{"compound": "Ga2Ti6C", "space_group": "#225", "method": "SevenNet-l3i5 (machine-learned potential)", "cell volume per atom [Å³/atom]": 15.5}
{"compound": "Sn2CaS5", "space_group": "#59", "system": "freestanding sheet, number of layers: 2", "method": "HSE06+D3(BJ)", "calculated band gap Eg [eV]": 2.32}
{"compound": "SnMn2S6", "space_group": "#12", "method": "PBEsol+SOC", "maximum local spin moment [Bohr magnetons]": 2.942, "largest orbital moment magnitude on any atom [Bohr magnetons]": 0.003}
{"compound": "SnTiHf2Te6S2", "space_group": "#10", "method": "r2SCAN+D3(BJ)", "formation enthalpy [eV per atom]": -0.89}
{"compound": "PtAuAgZn", "space_group": "P4mm", "system": "(110) surface, 8.1 Å film", "method": "r2SCAN+SOC", "calculated band gap Eg [eV]": 0.00}
{"compound": "ErCo2Si2", "space_group": "I4/mmm", "method": "PBEsol", "maximum local spin moment [Bohr magnetons]": 2.604}
{"compound": "ordered Mg0.5Cd0.25Zn0.25Te", "space_group": "#38", "system": "neutral Cd-on-Zn antisite defect (Cd_Zn), 48-atom simulation cell, with respect to the elemental phases", "method": "r2SCAN", "E_form [eV]": -0.15}
{"compound": "(10-10)-oriented Zn2Ni3Hf surface", "space_group": "#164", "system": "t_film = 7.2 Å", "method": "HSE06", "remark": "doubtful: it includes the strain energy of another functional's geometry", "surface energy per unit area [J/m2]": 1.91}